Calculated properties

PBEsol gives PdNiSi2(010) [#26] (5.8 Å film) an E_surf of 2.03 J/m^2. PBEsol predicts that Al5P3Sb2 [#119] (remark: without LO-TO splitting) has a highest optical phonon frequency at Γ of 425 cm^-1. rSCAN gives Se substituting for B in HfTiBN [R3m] (25% Se) a density of states within about 0.4 eV of the Fermi energy of 0.338 states/eV per atom. r2SCAN+D3(BJ) predicts that neutral interstitial Al in GaAl5N6 [#8] (36-atom cell, from the pure elements) (remark: doubtful: it includes the strain energy of another functional's geometry) has a formation energy E_f of 7.89 eV. PBEsol gives Mo(111) [#229] (6.3 Å film) a density of states within about 0.2 eV of the Fermi energy of 1.056 states/eV per atom. PBE gives NiCoAl [F-43m] an atomic volume of 13.8 Å3/atom. PBE predicts that Mo2Fe(001) [#69] (19.3 Å film) has a magnetization M of 0.75 Bohr magnetons per atom. PBEsol gives La2Y2ScAl3O12 [#81] an average electron effective mass of 0.71 mₑ. PBE gives ZrTiNbN3(010) [#44] (4.4 Å film) a nearest-neighbor distance averaged over all atoms of 2.158 Å, a slab thickness d between the centres of the outermost atoms of 2.578 Å and a shortest interatomic distance of 2.150 Å. PET-MAD-S 1.6 (machine-learned potential) predicts that InAlNSb(11-20) [#160] (5.9 Å film) has an E_surf of 0.48 J/m^2. MACE-MPA-0+D3(BJ) (machine-learned potential) predicts that the (0001) surface of ScInO3 [R-3] (14.4 Å film) has an E_surf of 1.69 J/m^2. PET-OMAD-S (machine-learned potential) predicts that Si3Ge2Sn [#156] has an atomic volume of 23.0 Å3/atom.